| compound | space group | functional | result |
|---|---|---|---|
| In2AuCa8 | C2/m | DFT-r2SCAN | interband part of Im ε(ω) at a photon energy of 0.5 eV 45; interband part of Im ε(ω) at a photon energy of 0.75 eV 39; interband part of Im ε(ω) at a photon energy of 1 eV 35; interband part of Im ε(ω) at a photon energy of 1.25 eV 27; interband part of Im ε(ω) at a photon energy of 1.5 eV 21; interband part of Im ε(ω) at a photon energy of 2 eV 11 |
| Pd3Ba4 | I-43d | DFT-r2SCAN | interband part of Im ε(ω) at a photon energy of 3 eV 11; interband part of Im ε(ω) at a photon energy of 5 eV 3.0 |
| GaZnRh4Fe2 | P4/mmm | DFT-r2SCAN | interband part of Im ε(ω) at a photon energy of 0.5 eV 6.6; interband part of Im ε(ω) at a photon energy of 0.75 eV 11; interband part of Im ε(ω) at a photon energy of 1 eV 16; interband part of Im ε(ω) at a photon energy of 1.25 eV 24; interband part of Im ε(ω) at a photon energy of 1.5 eV 34; interband part of Im ε(ω) at a photon energy of 2 eV 32 |
| YCaSi4 | I-4m2 | DFT-r2SCAN | interband part of Im ε(ω) at a photon energy of 0.5 eV 37; interband part of Im ε(ω) at a photon energy of 0.75 eV 30; interband part of Im ε(ω) at a photon energy of 1 eV 30; interband part of Im ε(ω) at a photon energy of 1.25 eV 25; interband part of Im ε(ω) at a photon energy of 1.5 eV 26; interband part of Im ε(ω) at a photon energy of 2 eV 19 |
| InPtSr3 | C2/m | DFT-r2SCAN | interband part of Im ε(ω) at a photon energy of 0.5 eV 50; interband part of Im ε(ω) at a photon energy of 0.75 eV 34; interband part of Im ε(ω) at a photon energy of 1 eV 26; interband part of Im ε(ω) at a photon energy of 1.25 eV 19; interband part of Im ε(ω) at a photon energy of 1.5 eV 18; interband part of Im ε(ω) at a photon energy of 2 eV 12 |
| VUC2 | Pnma | DFT-r2SCAN | interband part of Im ε(ω) at a photon energy of 0.5 eV 62; interband part of Im ε(ω) at a photon energy of 0.75 eV 45; interband part of Im ε(ω) at a photon energy of 1 eV 37; interband part of Im ε(ω) at a photon energy of 1.25 eV 26; interband part of Im ε(ω) at a photon energy of 1.5 eV 22; interband part of Im ε(ω) at a photon energy of 2 eV 18 |
| Zn3RuY4 | Pmmm | DFT-r2SCAN | interband part of Im ε(ω) at a photon energy of 3 eV 12; interband part of Im ε(ω) at a photon energy of 5 eV 6.8 |
| Zn4Ag2Sc3 | C2/m | DFT-r2SCAN | interband part of Im ε(ω) at a photon energy of 3 eV 7.6; interband part of Im ε(ω) at a photon energy of 5 eV 8.8 |
| SnPd2P | Pnma | DFT-r2SCAN | interband part of Im ε(ω) at a photon energy of 0.5 eV 77; interband part of Im ε(ω) at a photon energy of 0.75 eV 44; interband part of Im ε(ω) at a photon energy of 1 eV 34; interband part of Im ε(ω) at a photon energy of 1.25 eV 30; interband part of Im ε(ω) at a photon energy of 1.5 eV 30; interband part of Im ε(ω) at a photon energy of 2 eV 23 |
| BaCaAg4 | P6/mmm | DFT-r2SCAN | interband part of Im ε(ω) at a photon energy of 3 eV 5.3; interband part of Im ε(ω) at a photon energy of 5 eV 3.8 |
| ZnIr | C2/m | DFT-r2SCAN | interband part of Im ε(ω) at a photon energy of 3 eV 21; interband part of Im ε(ω) at a photon energy of 5 eV 6.3 |
| Ti6FeZn | I4/mmm | DFT-r2SCAN | interband part of Im ε(ω) at a photon energy of 0.5 eV 69; interband part of Im ε(ω) at a photon energy of 0.75 eV 59; interband part of Im ε(ω) at a photon energy of 1 eV 43; interband part of Im ε(ω) at a photon energy of 1.25 eV 36; interband part of Im ε(ω) at a photon energy of 1.5 eV 28; interband part of Im ε(ω) at a photon energy of 2 eV 20 |
| SrCaCuSi3 | Fmmm | DFT-r2SCAN | interband part of Im ε(ω) at a photon energy of 3 eV 13; interband part of Im ε(ω) at a photon energy of 5 eV 7.2 |
| Ga10PtSr2 | I4/mmm | DFT-r2SCAN | interband part of Im ε(ω) at a photon energy of 3 eV 17; interband part of Im ε(ω) at a photon energy of 5 eV 6.3 |
| GaPd2YSi | P4/nmm | DFT-r2SCAN | interband part of Im ε(ω) at a photon energy of 0.5 eV 103; interband part of Im ε(ω) at a photon energy of 0.75 eV 46; interband part of Im ε(ω) at a photon energy of 1 eV 24; interband part of Im ε(ω) at a photon energy of 1.25 eV 16; interband part of Im ε(ω) at a photon energy of 1.5 eV 14; interband part of Im ε(ω) at a photon energy of 2 eV 9.9 |
| Cd4HgO5 | C2/m | DFT-r2SCAN | interband part of Im ε(ω) at a photon energy of 3 eV 4.0; interband part of Im ε(ω) at a photon energy of 5 eV 4.7 |
| Ta2FeNi9 | P4/mmm | DFT-r2SCAN | interband part of Im ε(ω) at a photon energy of 0.5 eV 19; interband part of Im ε(ω) at a photon energy of 0.75 eV 25; interband part of Im ε(ω) at a photon energy of 1 eV 34; interband part of Im ε(ω) at a photon energy of 1.25 eV 51; interband part of Im ε(ω) at a photon energy of 1.5 eV 50; interband part of Im ε(ω) at a photon energy of 2 eV 36 |
| InSc3O2 | Pmmn | DFT-r2SCAN | interband part of Im ε(ω) at a photon energy of 3 eV 9.6; interband part of Im ε(ω) at a photon energy of 5 eV 5.4 |
| RhMgCaGe2 | I-4m2 | DFT-r2SCAN | interband part of Im ε(ω) at a photon energy of 3 eV 11; interband part of Im ε(ω) at a photon energy of 5 eV 8.0 |
| Sn5In7 | Pmm2 | DFT-r2SCAN | interband part of Im ε(ω) at a photon energy of 0.5 eV 204; interband part of Im ε(ω) at a photon energy of 0.75 eV 95; interband part of Im ε(ω) at a photon energy of 1 eV 54; interband part of Im ε(ω) at a photon energy of 1.25 eV 46; interband part of Im ε(ω) at a photon energy of 1.5 eV 39; interband part of Im ε(ω) at a photon energy of 2 eV 20 |
| ZnMnZr2 | P4/mmm | DFT-r2SCAN | interband part of Im ε(ω) at a photon energy of 3 eV 15; interband part of Im ε(ω) at a photon energy of 5 eV 8.9 |
| Sn3Sc4 | I-43d | DFT-r2SCAN | interband part of Im ε(ω) at a photon energy of 0.5 eV 26; interband part of Im ε(ω) at a photon energy of 0.75 eV 39; interband part of Im ε(ω) at a photon energy of 1 eV 40; interband part of Im ε(ω) at a photon energy of 1.25 eV 27; interband part of Im ε(ω) at a photon energy of 1.5 eV 23; interband part of Im ε(ω) at a photon energy of 2 eV 18 |
| AlInSc6 | P4/mmm | DFT-r2SCAN | interband part of Im ε(ω) at a photon energy of 3 eV 8.3; interband part of Im ε(ω) at a photon energy of 5 eV 6.0 |
| Nb5Ge2Sb | I4/mcm | DFT-r2SCAN | interband part of Im ε(ω) at a photon energy of 3 eV 13; interband part of Im ε(ω) at a photon energy of 5 eV 12 |
| Mg7Pt2Au2 | Imm2 | DFT-r2SCAN | interband part of Im ε(ω) at a photon energy of 0.5 eV 111; interband part of Im ε(ω) at a photon energy of 0.75 eV 73; interband part of Im ε(ω) at a photon energy of 1 eV 45; interband part of Im ε(ω) at a photon energy of 1.25 eV 30; interband part of Im ε(ω) at a photon energy of 1.5 eV 19; interband part of Im ε(ω) at a photon energy of 2 eV 12 |
| In2AuSe | Cmc21 | r2SCAN+rVV10 | interband part of Im ε(ω) at a photon energy of 3 eV 10; interband part of Im ε(ω) at a photon energy of 5 eV 6.0 |
| Ti3MnC2As2 | P3m1 | DFT-r2SCAN | interband part of Im ε(ω) at a photon energy of 3 eV 17; interband part of Im ε(ω) at a photon energy of 5 eV 11 |
| Zn2CuHf | F-43m | DFT-r2SCAN | interband part of Im ε(ω) at a photon energy of 0.5 eV 1.3; interband part of Im ε(ω) at a photon energy of 0.75 eV 5.4; interband part of Im ε(ω) at a photon energy of 1 eV 8.9; interband part of Im ε(ω) at a photon energy of 1.25 eV 13; interband part of Im ε(ω) at a photon energy of 1.5 eV 19; interband part of Im ε(ω) at a photon energy of 2 eV 19 |
| Mg2YSr | P4/mmm | DFT-r2SCAN | interband part of Im ε(ω) at a photon energy of 3 eV 7.7; interband part of Im ε(ω) at a photon energy of 5 eV 3.4 |
| Sc4AgAl3 | P4/mmm | DFT-r2SCAN | interband part of Im ε(ω) at a photon energy of 0.5 eV 39; interband part of Im ε(ω) at a photon energy of 0.75 eV 34; interband part of Im ε(ω) at a photon energy of 1 eV 33; interband part of Im ε(ω) at a photon energy of 1.25 eV 24; interband part of Im ε(ω) at a photon energy of 1.5 eV 29; interband part of Im ε(ω) at a photon energy of 2 eV 22 |
| La4CuIn | C2/c | DFT-r2SCAN | interband part of Im ε(ω) at a photon energy of 0.5 eV 90; interband part of Im ε(ω) at a photon energy of 0.75 eV 69; interband part of Im ε(ω) at a photon energy of 1 eV 53; interband part of Im ε(ω) at a photon energy of 1.25 eV 40; interband part of Im ε(ω) at a photon energy of 1.5 eV 30; interband part of Im ε(ω) at a photon energy of 2 eV 20 |
| Ru4Nb3Zr | Pmmm | DFT-r2SCAN | interband part of Im ε(ω) at a photon energy of 3 eV 29; interband part of Im ε(ω) at a photon energy of 5 eV 17 |